Simulation summary

[DFT-HSE06] h-BN [P63/mmc], Al on B's site next to Al on B's site, at the measured lattice, charge +1, spin 1/2, about C2 symmetry, nucleus: B with 3 N at 1.43 to 1.47 Å, 3.89 Å from the atom with the most spin, mean of 2 alike: quadrupole coupling eQVzz/h of ¹¹B = 3.69 MHz, field-gradient asymmetry η = 0.04, net spin on the atom (in its Voronoi cell) = 0.005 electrons, net s spin on the atom (in its PAW sphere) = 0.001 electrons, net p spin on the atom (in its PAW sphere) = 0.003 electrons